First-principles data

We ran r2SCAN+rVV10 on Pb4Sn11Te16W [I4/mmm, No. 139] and found that its formation energy is -0.2 eV per atom.
When Ba2ZnGe2O7 [P-421m] is calculated with r2SCAN+rVV10, the volume is 16 Å³ per atom.
When the Hf5Te4(210) surface [I4/m, No. 87] is calculated with r2SCAN meta-GGA, the surface energy is 0.7 J/m².
We ran r2SCAN+rVV10 on BCoDy [P4/nmm, No. 129] and found that its volume is 15 Å³ per atom.